Co3O4 (Fd-3m) by PBE+U => maximum Gamma-point phonon wavenumber with the LO-TO correction 675 cm-1